1. free-standing ZrO2 slab (parent phase: tetragonal P42/nmc, orientation: (112), cation layers: 8), indexed on a 3.6 × 3.6 × 5.2 Å cell, with 1 × (O replaced by 2 F) on each face per 37 Å² cell: r²SCAN+rVV10 (remark: not checked against measurements; it may have no barrier to the lower form; only metastable) spacing between cation layers 1 and 2 (counted from the surface, mean of both faces) 1.631 Å, spacing between cation layers 2 and 3 (counted from the surface, mean of both faces) 1.927 Å, spacing between cation layers 3 and 4 (counted from the surface, mean of both faces) 1.796 Å, spacing between cation layers 4 and 5 (counted from the surface, mean of both faces) 1.837 Å
2. amorphous In-Ga-Zn-O (In:Ga:Zn = 5:1:3), O atom (bonded to 4 In at 2.10 to 2.23 Å), defect-free, quenched sample 1: DFT-r2SCAN (remark: such values missed their lab check; a learned potential made the glass) quadrupole coupling C_Q of ¹⁷O 2.48 MHz, field-gradient asymmetry η 0.78
3. electron-attachment-induced cleavage of vapor-phase ICl2 into neutral ICl and the atomic chlorine anion: ωB97M-V//ωB97X-D3(BJ) (remark: not checked against measurements) thermochemical threshold energy at 0 K -2.76 eV
4. reactant complex of the gas-phase protolysis Cu(Me-amd) + HCl → CuCl + HMe-amd, singlet; HMe-amd: N,N'-dimethylacetamidine, Me-amd: N,N'-dimethylacetamidinate: ωB97X-D3(BJ) H-N distance (bond that the reaction forms) 4.10 Å, H-N Mayer bond order (bond that the reaction forms) 0.00
5. reduced-density amorphous InGaZnO4 (ρ = 5.53 g cm⁻³), Zn atom (bonded to 5 O; 3.58 Å from the defect) at an O vacancy holding one H (charge -1; as H on metal; the missing O was bonded to 2 In, 1 Ga and 1 Zn; nearest metals Zn at 1.6 Å, In at 2.0 Å, In at 2.7 Å, Ga at 3.3 Å and Zn at 3.4 Å): DFT-r2SCAN (remark: such values missed their lab check; a learned potential made the glass; metals trap two of the electrons, and in HSE06 such forms are almost never as stable as charge +1; includes a lasting rearrangement of the glass) quadrupole coupling C_Q of ⁶⁷Zn 13.5 MHz, field-gradient asymmetry η 0.82
6. S substituting for Si at the coincidence interface of Si-terminated CoSi2(111) with two sheets of graphene, one solute atom per 1.10 nm², matched at 3:7 surface cells, rotated by 10.9°, graphene strained by 0.1% and 0.1%: RPBE+D4 (remark: not checked against measurements; an idealized interface, with no sites tried inside the graphene) segregation energy from a substitutional site in bulk CoSi2 (negative if bound) (most stable site) -1.97 eV
7. clean Ir(111), Ti atom (bonded to 4 F, and to Ir of the surface) of intact adsorbed TiF4, coverage 0.98 per nm²: PBEsol ΔSCF on r²SCAN+rVV10 geometries (remark: its lab check passed, but had no case like this; its calibration, in a metal, may not carry over; less sure for a transition metal in a compound) core-level Ti 2p3/2 binding energy (from the Fermi level, calibrated to one measured line) 455.94 eV
8. gas-phase dissociation SbHMe⁻ → SbMe⁻ + H: ωB97M-V//ωB97X-D3(BJ) (remark: not checked against measurements) dissociation energy at 0 K 2.69 eV
9. amorphous SiO2 with 4.1 OH per nm², reaction [C5H8N2]H* + RuO4 → [C5H8N2]ORuO2(OH)* at a full inhibitor layer of 1,3-dimethylimidazol-2-ylidene (bound by IMe + H* → C5H9N2*; 0.7 per nm²), 1.45 nm² cell, gas at 10 Pa: transition-state theory on HSE06-D3(BJ)//r²SCAN+rVV10 (remark: not checked against measurements; one patch of a glass that a learned potential made; the slab has a lower form; with estimated vibrations) Arrhenius activation energy of the reaction from the adsorbed state (250 °C) 0.97 eV, log10 of the rate constant of the reaction from the adsorbed state in s⁻¹ (250 °C) 2.3, log10 of the reverse rate constant in s⁻¹ (250 °C) -15.9, log10 of the reaction probability per collision (250 °C) -8.3
10. tetragonal polymorph of HfO2 (P42/nmc) with 12.5% of its cation sites taken by Y and 12.5% by Ta, stress-free, one quasi-random Hf24Y4Ta4O64 cell: DFT-r2SCAN (remark: not checked against measurements; the tetragonal cell is distorted, and is tetragonal only on average) mean optical permittivity 4.73
11. free pair of neutral tellurium and bismuth atoms, lowest electronic state found, relative to the separate atoms: scalar-relativistic Hartree-Fock (remark: not checked against measurements; lacks spin-orbit coupling, which matters here) interaction energy (2 Å apart) 6.558 eV, interaction energy (2.2 Å apart) 2.170 eV, interaction energy (2.4 Å apart) 0.305 eV
12. clean Ru(0001), F atom (bonded to N; one of 3 alike) of intact adsorbed NF3, coverage 0.99 per nm²: RPBE ΔSCF on r²SCAN+rVV10 geometries (remark: its lab check passed, but had no case like this; at best metastable, as a reacted form is lower) core-level F 1s binding energy (from the Fermi level, calibrated to one measured line) 685.40 eV
13. gas-phase HfCl2Br2 fragmenting into HfCl2Br and atomic bromine: CCSD(T)//ωB97X-D3(BJ) (remark: not checked against measurements) bond dissociation energy at 0 K 4.50 eV
14. 3C-SiC [F-43m, #216], Si-site Mg: DFT-r2SCAN Bader charge of the Mg atom (defect charge -2) 1.64 e
15. gaseous ReOF5, name: pentafluorooxorhenium: B2GP-PLYP-D3(BJ)//ωB97X-D3(BJ) (remark: not checked against measurements) vertical ionization energy 14.81 eV, adiabatic ionization energy 12.89 eV, vertical electron affinity 3.88 eV, adiabatic electron affinity 4.32 eV, anion vertical detachment energy 4.63 eV
16. amorphous Al2O3 with 7.2×10¹⁴ OH/cm², reaction SiH3Me → SiH2Me* + H* (SiH3Me = methylsilane), 1.11 nm² cell, gas at 10 Pa: transition-state theory on rev-vdW-DF2//r²SCAN+rVV10 (remark: this method missed its lab check on sticking probabilities; includes a surface proton's move; one patch of a glass that a learned potential made; the slab has a lower form; with estimated vibrations) log10 of the rate constant of the reaction from the adsorbed state in s⁻¹ (250 °C) 1.1
17. one P atom replacing one Si atom 4.5 Å under the Si-terminated (011) face of IrSi, axes b < a < c: rev-vdW-DF2 (remark: this method missed its lab check on pure metals) substitution energy (P taken from gaseous PH3 minus 3/2 H2, Si returned to solid Si) 0.01 eV
18. gaseous NiCl2(py), name: dichloro(pyridine)nickel: r²SCAN-D4//ωB97X-D3(BJ) (remark: not checked against measurements) vertical ionization energy 9.00 eV, vertical electron affinity 1.92 eV, adiabatic electron affinity 1.94 eV, anion vertical detachment energy 2.11 eV
19. freestanding Hf0.5Zr0.5O2 membrane with (001) faces and 6 cation layers, derived from the centrosymmetric Pbcn polymorph, indexed on a 5.0 × 5.7 × 5.2 Å cell, Hf and Zr in alternate planes, with 2 H2O taken up on each face per 28 Å² cell: r²SCAN on r²SCAN+rVV10 geometries (remark: not checked against measurements) energy relative to the bulk monoclinic (P21/c) phase and free H2O at 0 K 36.0 meV per cation, energy of the crystal that it was cut from relative to the bulk monoclinic (P21/c) phase 107.5 meV per cation
20. amorphous In-Ga-Zn-O (In:Ga:Zn = 4:2:3), O atom (of a hydroxyl; neighbours Zn at 1.98 Å (which has 4 O), Zn at 2.05 Å (4 O), Zn at 2.06 Å (4 O); H at 0.989 Å; 0.99 Å from the defect) at interstitial H (charge +1; as a hydroxyl; nearest metals Zn at 2.3 Å, Zn at 2.4 Å, Zn at 2.8 Å, In at 2.9 Å and Zn at 2.9 Å): HSE06 on r²SCAN geometries (remark: such values missed their lab check; a learned potential made the glass) quadrupole coupling C_Q of ¹⁷O -5.32 MHz, field-gradient asymmetry η 0.68
21. reaction SiCl* + H* → HCl* + Si* on Si-terminated C49-TiSi2(021) (axes a < c < b): rev-vdW-DF2 (remark: this method missed its lab check) activation barrier from the separately adsorbed reactants 1.76 eV
22. a free-standing (011) film of 3 cation layers cut from polar orthorhombic (Pmn21) HfO2, indexed on a 3.4 × 5.1 × 3.8 Å cell, bare, faces named by its polarization as cut: one-shot HSE06 on r²SCAN+rVV10 orbitals and geometries (remark: not checked against measurements; the film left that phase as it relaxed, and what it became depends on the search) excess energy per surface area (mean of both faces, relative to the crystal) 0.903 J/m², energy relative to the bulk monoclinic (P21/c) phase 544.3 meV per cation
23. amorphous oxide of Ga and Zn in the atomic ratio 2:1, O atom (bonded to 2 Ga and 1 Zn at 1.81 to 1.99 Å) (the 3rd highest in coupling of 3 such), defect-free, quenched sample 1: DFT-r2SCAN (remark: such values missed their lab check; a learned potential made the glass) quadrupole coupling C_Q of ¹⁷O 5.39 MHz, field-gradient asymmetry η 0.37
24. aqueous-phase scission of the germanium–oxygen bond in GeCl2(OH)-OGeH3 (a molecular model for GeO2) by the HF2⁻ ion, 3 further explicit waters, etchant at 1 mol/L, associative path: ωB97M-V/SMD//B3LYP-D4 (remark: this method missed its lab check) Gibbs energy of the reactant complex relative to the separated reactants (25 °C) 18.0 kJ/mol, Gibbs energy of the first transition state relative to the separated reactants (Ge-F forms, 25 °C) 32.9 kJ/mol, Gibbs energy of the first intermediate relative to the separated reactants (adduct, 25 °C) -3.6 kJ/mol, Gibbs energy of the second transition state relative to the separated reactants (Ge-F forms and 3 H transfers, 25 °C) 23.2 kJ/mol, Gibbs energy of the second intermediate relative to the separated reactants (adduct, 25 °C) -18.0 kJ/mol, Gibbs energy of the third transition state relative to the separated reactants (Ge-O breaks, 25 °C) 11.4 kJ/mol
25. wurtzite AlN(0001) film sandwiched between V-terminated VN(111) electrodes under short-circuit conditions, 8 cation planes thick, rock-salt VN strained to fit the film, abrupt single-domain model, planes counted from the interface that the polarization points away from: r²SCAN+rVV10 (remark: not checked against measurements; the electrode is strained by up to 5.6%; an electrode reconstructed) out-of-plane polar cation-anion offset in cation plane 7 0.61 Å, out-of-plane polar cation-anion offset in cation plane 8 0.64 Å
26. an isolated pair of neutral Mn and Os atoms, lowest electronic state found, relative to the separate atoms: scalar-relativistic ωB97M-V (remark: not checked against measurements; lacks spin-orbit coupling, which matters here) interaction energy (1.6 Å apart) 4.664 eV, interaction energy (1.8 Å apart) 1.889 eV, interaction energy (2 Å apart) 0.256 eV
27. gas-phase dissociative electron attachment e⁻ + InMe2(SiMe3) → InMe(SiMe3) + CH3⁻: B2GP-PLYP-D3(BJ)//ωB97X-D3(BJ) (remark: not checked against measurements) thermochemical threshold energy at 0 K 2.62 eV
28. clean W(110), reaction Mo(CO)6 → Mo(CO)5* + CO* at a full inhibitor layer of ethanethiol (bound by EtSH → C2H5S* + ½ H2; 6.1 per nm²), less one molecule per cell,, 1.48 nm² cell, gas at 10 Pa: transition-state theory on optB88-vdW//r²SCAN+rVV10 (remark: not checked against measurements; from a constrained structure, not a true saddle; other bonds change too; the inhibitors move aside, over an unknown barrier; the top may be a constrained point on the way into the layer; with estimated vibrations) log10 of the net rate per site in s⁻¹, ignoring competing reactions (150 °C) -0.1, log10 of the net rate per site in s⁻¹, ignoring competing reactions (250 °C) -0.8, log10 of the net rate per site in s⁻¹, ignoring competing reactions (350 °C) -3.0
29. GaN capped with SiO2 on its polar surfaces, Si atom (bonded to 4 O at 1.57 to 1.81 Å; 2.9 Å from the defect's centre; 2.5 Å into the amorphous SiO2 from the interface at the Ga face (0001) of GaN) at an O vacancy (charge +2; 1.2 Å into the amorphous SiO2 from the interface at the Ga face (0001) of GaN) in a stack: DFT-HSE06 (remark: one small model of the interface; atoms move off their sites) intrinsic-atomic-orbital (IAO) charge of Si (ground state) 1.81 e
30. CdSe [P63mc, #186], IDB* inversion domain boundary on (11-20), after sliding sideways from the ideal structure: DFT-r2SCAN (remark: not checked against measurements) fault energy 110 mJ/m²
31. WSi2 [I4/mmm], Ni migration by the vacancy mechanism, on Si's site, paired with a vacancy of Si: PBEsol on r²SCAN geometries (remark: the same calculation in r2SCAN missed its lab check; may not be converged with the cell's size; a lower, disordered structure isn't counted) activation energy of diffusion at a fixed vacancy concentration 0.93 eV
32. free pair of neutral beryllium and lanthanum atoms, lowest electronic state found, relative to the separate atoms: scalar-relativistic MP2 (remark: not checked against measurements) interaction energy (1.6 Å apart) 5.526 eV, interaction energy (2 Å apart) 1.043 eV, interaction energy (2.2 Å apart) 0.167 eV, interaction energy (2.4 Å apart) -0.201 eV